When the neutral Se vacancy (next to 1 Nb and 2 Ta) in tantalum niobium tungsten selenide (TaNb2WSe8) [Pmm2, No. 25] (pure-element reservoirs, 24-atom supercell) is calculated with HSE06+D3(BJ) (remark: doubtful: it includes the strain energy of another functional's geometry), the ΔE_f is 2.8 eV.
We ran rMS-RPBEl on a neutral Ga interstitial in ordered GaAs0.125Sb0.875 [Amm2, No. 38] (pure-element reservoirs, 32-atom supercell) (remark: doubtful: it includes the strain energy of another functional's geometry) and found that its ΔE_f is 1.6 eV.
When potassium palladium hydride (K2PdH6) [Fm-3m, No. 225] is calculated with PBEsol+DMFT, the largest long-lived d-shell local moment in the paramagnetic state is 0.010 Bohr magnetons and the max. d-shell μ_inst is 0.835 Bohr magnetons.
When intermetallic RhNi3(100) surface [I4/mmm, No. 139] (7.1 Å thick film) is calculated with r2SCAN meta-GGA (remark: doubtful: it includes the strain energy of another functional's geometry), the surface energy γ is 2.4 J m⁻².
When Cu substituting for Si in C40 CrSi2 [P6222] (1 in 18) is calculated with HSE06 hybrid DFT, the total spin moment per cell is 3 Bohr magnetons and the largest atomic spin magnetic moment is 1.178 Bohr magnetons.
We ran HLE17 on rubidium chromium hydride (Rb3CrH6) [Fm-3m, No. 225] and found that its electron effective mass m* is 0.84 m_0.
We ran DFT (PBEsol) on ZrCoCu2 [I4/mmm] and found that its formation energy per atom is -0.2 eV atom⁻¹.
We ran r2SCAN meta-GGA on a neutral Ir vacancy in IrGe2 [C2/m] (36-atom cell) and found that its mean radial displacement of the defect's first coordination shell (positive outward) is -0.009 Å and its maximum displacement of a host atom from its unrelaxed position is 0.161 Å.
When ordered Ta0.25Nb0.75S2 [Imm2, No. 44] is calculated with r²SCAN+D3(BJ), the mean bond length at the Nb site for 6-fold coordination is 2.471 Å.
We ran r2SCAN meta-GGA on strontium rhodium cobalt silicide (SrRhCoSi2) [I-4m2, No. 119] and found that its electronic DOS in a window of about ±0.2 eV centered on the Fermi energy is 0.316 states/eV per atom.
When a neutral Si vacancy (site 4 of 5) in HfCo2NiSi5 [P3m1] (36-atom cell, from the pure elements) is calculated with MS0 (remark: doubtful: it includes the strain energy of another functional's geometry), the ΔE_f is 2.6 eV.
When a substitutional P impurity at the S site in Cd1 Hg2 S2 Se1 [Cmc21, No. 36] (1-in-12 replacement) is calculated with MACE-MPA-0 (machine-learned potential), the energy of substitution is 0.9 eV.